Computed values

Li4MgGe2S7 in Cc, no. 9
functional: DFT (r2SCAN)
energy separation between the two highest valence bands: 0.05 eV

LiNbRhIn in F-43m, no. 216
functional: DFT (r2SCAN)
energy separation between the two highest valence bands: 1.74 eV

C21H18O7 in P1, no. 1
functional: r²SCAN+rVV10
energy separation between the two highest valence bands: 0.38 eV

Ba2LaAlSe5 in Cmc21, no. 36
functional: r²SCAN+rVV10
energy separation between the two highest valence bands: 0.00 eV

Cs3LaTm2Te6 in C2/m
functional: r²SCAN+rVV10
energy separation between the two highest valence bands: 0.00 eV

C34H44 in P-1, no. 2
functional: r²SCAN+rVV10
energy separation between the two highest valence bands: 0.94 eV

CsNaPdSb2 in Cmcm, no. 63
functional: r²SCAN+rVV10
energy separation between the two highest valence bands: 0.00 eV

BeSe in P4/nmm, no. 129
functional: r²SCAN+rVV10
energy separation between the two highest valence bands: 0.00 eV

CsAgAl2Br8 in P-3, no. 147
functional: r²SCAN+rVV10
energy separation between the two highest valence bands: 0.00 eV

Cs2Li2P2S6 in C2/m, no. 12
functional: r²SCAN+rVV10
energy separation between the two highest valence bands: 0.19 eV

TlYSe2 in P63/mmc
functional: r²SCAN+rVV10
energy separation between the two highest valence bands: 0.85 eV

ordered In1.5Al0.5F3 in Immm, no. 71
functional: DFT (r2SCAN)
energy separation between the two highest valence bands: 0.63 eV

β-SrCN2 in R-3m
functional: DFT (r2SCAN)
energy separation between the two highest valence bands: 0.00 eV

C6H7Br2NO in P21/c, no. 14
functional: r²SCAN+rVV10
energy separation between the two highest valence bands: 0.09 eV

Li2B10H10 in P6422, no. 181
functional: DFT (r2SCAN)
energy separation between the two highest valence bands: 0.00 eV

Ga2SeS2 in Cc, no. 9
functional: DFT (r2SCAN)
energy separation between the two highest valence bands: 0.76 eV